Computed values

Calculations on cubic Laves phase ZrFe2 with r2SCAN yield a real part of the relative permittivity at 633 nm of -1.5 and a dielectric loss factor ε″ at 633 nm wavelength of 28.
With r2SCAN, we obtain for Ag8CuF6 (P-1) a first-neighbor distance r(Cu–F) of 1.91 Å and a first-neighbor distance r(Ag–F) of 2.34 Å.
Calculations on Pd4PtCu3 (#71) with r2SCAN yield a 4d orbital population per Pd atom (occupied states) of 9.4, an occupied Pd 4d band center relative to the Fermi level of -2.55 eV, a 5d orbital population per Pt atom (occupied states) of 9.1, an occupied Pt 5d band center relative to the Fermi level of -3.09 eV, a 3d orbital population per Cu atom (occupied states) of 9.8 and an occupied Cu 3d band center relative to the Fermi level of -2.27 eV.
With r2SCAN, we obtain for Ca4Ni2RhC5 (#12) a plasma frequency of 1.77 eV, an RMS Fermi velocity of 2.95 ×10⁵ m/s, a product of resistivity and mean free path of 57.6 ×10⁻¹⁶ Ω m², a smallest intraband plasma frequency of 0.40 eV, a ħω_p (max) of 2.82 eV and a best-axis ρλ of 26.7 ×10⁻¹⁶ Ω m².
Calculations on CoGaF5 (#15) with r²SCAN+U yield an absolute value of the nuclear quadrupole coupling constant of gallium of 22.9 MHz and a highest nuclear quadrupole resonance frequency of gallium of 11.7 MHz.
With r2SCAN, we obtain for ZrNb4Mo5 (#123) an imaginary dielectric function ε2 (interband only) at 0.5 eV of 87, an imaginary dielectric function ε2 (interband only) at 0.75 eV of 44, an imaginary dielectric function ε2 (interband only) at 1 eV of 33, an imaginary dielectric function ε2 (interband only) at 1.25 eV of 30, an imaginary dielectric function ε2 (interband only) at 1.5 eV of 22 and an imaginary dielectric function ε2 (interband only) at 2 eV of 20.
With r²SCAN+U, we obtain for Cs4BaPu3O12 (R-3) a Vzz(Ba) of -0.94 ×10²¹ V/m², a quadrupole asymmetry parameter for barium of 0.08, an absolute value of the nuclear quadrupole coupling constant of barium of 5.36 MHz and a highest nuclear quadrupole resonance frequency of barium of 2.68 MHz.
Calculations on SrMg2Ag9 (#166) with r2SCAN yield a small-sphere absorption in water over the 400–700 nm range of 34 μm²/μm³ and a small-sphere absorption in water over the 700–1350 nm range of 1.6 μm²/μm³.
With r2SCAN, we obtain for CuAu12Zn3 (P4/mmm) a ⟨V_Bader⟩(Cu) of 11.6 Å3, a ⟨V_Bader⟩(Au) of 18.2 Å3 and a ⟨V_Bader⟩(Zn) of 11.5 Å3.
Calculations on Ho2CF2 (#164) with HSE06 (remark: 4f levels left out) yield a theoretical band-gap energy of 1.93 eV.
With r²SCAN+rVV10, we obtain for Cs3Tl2InCl6 (#12) a ⟨V_Bader⟩(Cs) of 38.9 Å3, a ⟨V_Bader⟩(Tl) of 33.5 Å3, a ⟨V_Bader⟩(In) of 32.7 Å3 and a ⟨V_Bader⟩(Cl) of 36.0 Å3.
With r²SCAN+U, we obtain for Rb3V2Cl2F5 (#139) a distance to the convex hull of 28 meV/atom and a ρ of 3.88 g/cm^3.